BaCuP$_2$O$_7$ [P$\bar{1}$, triclinic] was studied in r²SCAN (remark: without LO-TO splitting), where its ω$_{max}$(Γ) equals 1214 1/cm.
ZnAlAsS [R3m, rhombohedral] was studied in r²SCAN (remark: without LO-TO splitting), where its ω$_{max}$(Γ) equals 409 1/cm.